DFT results

formula; space group; case; method; remark; γ_surf [J m⁻²]
rhombohedral magnesium cadmium mercury telluride (MgCdHg2Te4); R3m, No. 160; (11-20) slab, 6.9 Å film; r²SCAN+SOC; doubtful: it includes the strain energy of another functional's geometry; 0.3
(100) orthorhombic Ag2CaGeS4 surface; I222, No. 23; 10.2 Å film; MACE-MPA-0+D3(BJ) (machine-learned potential); -; 0.4
hexagonal yttrium indium tin carbide (Y4InSnC2); P-6m2, No. 187; (11-20) slab, 8.9 Å film; BEEF-vdW; doubtful: it includes the strain energy of another functional's geometry; 1.2
La2NiTiO6; R-3; (11-20) surface, 8.3 Å film; HSE06; not the ground state; 1.0
(010) M'-type TaYbO4 surface; -; 16.0 Å film; r²SCAN; -; 0.8
(11-20) rhombohedral Ti-Pd-Al compound TiPd4Al3 surface; R-3m, No. 166; 6.5 Å film; r²SCAN+SOC; doubtful: it includes the strain energy of another functional's geometry; 1.4
(010) orthorhombic Ca-Mg-Au-In compound CaMgAuIn surface; Cmc2_1, No. 36; 15.6 Å film; PBEsol; -; 0.8
(010) monoclinic ZnCd4SeTe4 surface; Cm, No. 8; 6.7 Å film; r²SCAN; -; 0.3